{"formula": "amorphous TiO2 film surface with an areal OH density of 4.1/nm²", "case": "reaction O-H* + Ru(tmm)(CO)3 → O-Ru(CO)3(tmm·H)* (Ru(tmm)(CO)3 = tricarbonyl(trimethylenemethane)ruthenium) at a full inhibitor layer of aniline (bound by aniline + OH* → C6H6N* + H2O; 2.7 per nm²), less one molecule per cell,, 1.46 nm² surface unit cell", "xc": "optB88-vdW//r²SCAN+rVV10", "remark": "not checked against measurements; an unconfirmed saddle; one patch of a glass that a learned potential made", "saddle-point energy relative to the isolated reactants [eV]": 0.15, "activation barrier from the adsorbed state [eV]": 1.06, "increase in TS energy caused by the inhibitor, relative to the uninhibited surface, each at its best site [eV]": 0.05}
{"formula": "bare Cu(111)", "case": "reaction AlMe2(OiPr) → AlMe(OiPr)* + Me* (AlMe2(OiPr) = isopropoxodimethylaluminium) at a full inhibitor layer of acetylacetone (enol) (bound by Hacac → C5H7O2* + ½ H2; 2.7 per nm²), 1.48 nm² cell", "xc": "optB88-vdW//r²SCAN+rVV10", "remark": "not checked against measurements; the inhibitors move aside, over an unknown barrier; the top may be a constrained point on the way into the layer", "saddle-point energy relative to the isolated reactants [eV]": -0.35, "increase in TS energy caused by the inhibitor, relative to the uninhibited surface, each at its best site [eV]": 0.44}